DFT results

| Crystal | Space group | Case | Functional | Remark | Average rate of phonon scattering by defects at 0.5 THz from bond-stiffness changes alone [ns⁻¹] | Average rate of phonon scattering by defects at 1 THz from bond-stiffness changes alone [ns⁻¹] | Average rate of phonon scattering by defects at 1.5 THz from bond-stiffness changes alone [ns⁻¹] | Average rate of phonon scattering by defects at 2 THz from bond-stiffness changes alone [ns⁻¹] | Average rate of phonon scattering by defects at 3 THz from bond-stiffness changes alone [ns⁻¹] | Average rate of phonon scattering by defects at 4 THz from bond-stiffness changes alone [ns⁻¹] |
|---|---|---|---|---|---|---|---|---|---|---|
| ZnInGaO4 | R3m | P on Ga's site, ordered model, charge +2, no free-carrier scattering, 1e20 defects/cm³ | HSE06 (partly with r2SCAN force constants) + T-matrix and Boltzmann transport | the same calculation in r2SCAN missed its lab check on dopants that give free carriers; the defect's scattering is probably a little low; the real, disordered material conducts heat much less well | 0.022 | 0.28 | 1.2 | 4.2 | 42 | 58 |